Calculated properties

Compound & Symmetry & Functional & Hole mass along the a-axis [m_e] & m$_h$* along c [m_e] & b-axis hole mass m$_h$,b [m_e] \\
\hline
TlInMo$_2$O$_8$ & #62 & r2SCAN & 1.1 & 4.5 & 6.5 \\